Computed values

- Pb3In4Hg2(10-10) surface (P-3m1, #164): DFT-r2SCAN (remark: perhaps lowered by a distortion) specific surface energy 0.4 J/m^2
- RuIr2ZnGa2SnGe (Pnn2), (103) surface: DFT-r2SCAN specific surface energy 1.4 J/m^2
- Sn4AlInNa2(001) surface (Cc, #9): r²SCAN+rVV10 (remark: may be polar) specific surface energy 0.7 J/m^2
- magnesium cobaltite (MgCo2O4) (Pnma, #62), (001) surface plane, NSP calculation: DFT-r2SCAN specific surface energy 1.9 J/m^2
- Bi3SrBa6F8(100) surface (Pbam, #55): r²SCAN+rVV10 specific surface energy 0.7 J/m^2
- cubic silver phosphate(210) surface: DFT-r2SCAN (remark: may be polar) specific surface energy 0.7 J/m^2
- Mo2Hf2KRbCs2N8(101) surface (Pca2_1, #29): DFT-r2SCAN (remark: perhaps lowered by a distortion) specific surface energy 1.2 J/m^2
- Ge3SiS8(110) surface (P-4, #81): r²SCAN+rVV10 specific surface energy 0.6 J/m^2
- C10H17(2-11) surface (P-1, #2): r²SCAN+rVV10 specific surface energy 0.1 J/m^2
- Tc2WNb(211) surface (Fm-3m, #225): DFT-r2SCAN specific surface energy 3.0 J/m^2
- PbLi2Se3(201) surface (Cmc2_1, #36): r²SCAN+rVV10 specific surface energy 0.4 J/m^2
- Tl6ZnRb6Ge6(2-1-13) surface (R-3, #148): DFT-PBEsol (remark: perhaps lowered by a distortion) specific surface energy 0.2 J/m^2
- BeOsGe(111) surface (Fdd2, #43): DFT-r2SCAN (remark: may be polar) specific surface energy 2.2 J/m^2
- Cd4SiAs4(112) surface (I4_1/amd, #141): r²SCAN+rVV10 specific surface energy 0.5 J/m^2
- OsRe2C(0001) surface (P-6m2, #187): DFT-r2SCAN specific surface energy 3.6 J/m^2
- Sn2Ge3Te5(10-17) surface (R3m, #160): r²SCAN+rVV10 specific surface energy 0.4 J/m^2